DFT results

a-In27.6Sn7.5Mg4.3O60.6 by r²SCAN+rVV10 (remark: a learned potential made the glass) => density 6.619 g/cc, Young's modulus 125 GPa, average coordination number of the cations 5.75, mean bond distance 2.140 angstrom, per-atom formation energy -1.89 eV per atom
amorphous germanium-tellurium-selenium (22 at.% Ge, 33.5 at.% Te and 44.5 at.% Se) by a learned potential => density 4.600 g/cc, atomic density 29.51 atoms/nm³, mean coordination number 2.483